DFT results

Formula, Space group, System, Theory, Substitution energy E_sub [eV]
tetragonal Ag2 Al1 Ga1 O4, I-4, "point defect Zn_{Ga}, 1 in 4", GGA-PBEsol, 2.41